First-principles data

Crystal  Symmetry  Case  Method  Result
Cu₃BeO₄  P4̄3m, cubic  -  DFT (PBEsol)  DOS within ~0.2 eV of E_F 0.687 states/eV per atom
Rh₆CrY  P4/mmm, tetragonal  -  hybrid DFT (HSE06)  DOS within ~0.2 eV of E_F 0.525 states/eV per atom; isotropic shear modulus μ (Hill approximation) 121.8 GPa; VRH-averaged elastic modulus E 308.8 GPa; elastic stiffness constant C11 356.1 GPa; elastic stiffness constant C12 166.0 GPa; elastic stiffness constant C13 154.1 GPa
Ga₃Te₂Se₂  C2/m, monoclinic  -  DFT (PBEsol)  DOS within ~0.2 eV of E_F 0.254 states/eV per atom
Pd₅Ti₃  P4/mmm, tetragonal  under uniaxial strain of +1.2% in the [100] direction  DFT (PBEsol)  DOS within ~0.2 eV of E_F 0.675 states/eV per atom; strain energy E_s 0.297 meV atom⁻¹; uniaxial tensile stress (negative in compression) 0.504 GPa